DFT results

Task: estimate the HISS + transition-state theory with r2SCAN prefactors result for low-density a-InGaZnO4 containing one V_O, ρ = 5.24 g cm⁻³ (mean over samples) (remark: a learned potential made the glass; not checked against measurements).
Answer: activation energy of the defect's diffusivity at charge +2, 100 to 400 °C 1.84 eV